Task: estimate the r²SCAN result for Sn2CSi (R3m).
Answer: formation energy 0.61 eV per atom